{"formula": "pristine monoclinic HfO₂(001)", "case": "surface O atom (bonded to 2 Hf; level with the adsorbate-free surface's top heavy atom) beside intact adsorbed B2H6, at a coverage of 0.95/nm²", "xc": "r²SCAN+rVV10", "remark": "the surface is metastable, as it has a lower form; at best metastable, as a reacted form is lower; a bond of the surface opens", "shortest O–Hf bond length [angstrom]": 1.95, "longest O-Hf bond distance [angstrom]": 2.04}